Simulation summary

## reaction of adsorbed Zn(C2H5) with adsorbed MoO2F2 to form adsorbed Zn(C2H5)F and MoO2F on Mo(110)
optB88-vdW//rev-vdW-DF2 results
remark: the same calculation in rev-vdW-DF2 missed its lab check; only an estimate, as no saddle converged
activation energy E_a (reference: reactants adsorbed separately): 0.43 eV

## elementary step CH2CO* + O* → CHCO* + OH* on Ru(10-15)
optB88-vdW//rev-vdW-DF2 results
remark: the same calculation in rev-vdW-DF2 missed its lab check; a lower path, on which other bonds change too, may exist
activation energy E_a (reference: reactants adsorbed separately): 1.70 eV